Computed values

[LDA] cubic KZnF3: electron effective mass = 0.44 m_e
[mBJ] SrPbO2 in Pmc21, orthorhombic: electron effective mass = 0.42 m_e
[LDA] RaTiO3 in Pm-3m, cubic (remark: doubtful): electron effective mass = 0.58 m_e
[OFR2] Se4O9 in R-3, rhombohedral: electron effective mass = 1.67 m_e
[PBEsol+D3] Sr3Se2Te in P-3m1: electron effective mass = 0.35 m_e
[GGA-PBEsol] Tl2MgGeS4 in I-42m, tetragonal: electron effective mass = 0.33 m_e
[GGA-PBEsol] Cs2CaMgSb2 in P-4m2, tetragonal: electron effective mass = 0.19 m_e
[r²SCAN] KRbLi2Cd2O4 in Cm, monoclinic: electron effective mass = 0.33 m_e
[optB88-vdW] Ba3STe2 in P-3m1, trigonal: electron effective mass = 0.36 m_e
[LDA] NbOsBi in F-43m, cubic (remark: doubtful: the gap is so narrow that the bands may be inverted): electron effective mass = 0.31 m_e
[HISS] Cu2ZnGeTe3S in Cm, monoclinic: electron effective mass = 0.22 m_e
[LDA] CaAgSCl in R3m, rhombohedral: electron effective mass = 0.31 m_e